| crystal | space group | method | remark | enthalpy of mixing ΔH_mix from the P-31m end members ZrTi2Te6 and ZrW2Te6 [meV/atom] |
|---|---|---|---|---|
| ZrTiWTe6 | P312 | HSE | doubtful: it includes the strain energy of another functional's geometry | 22.75 |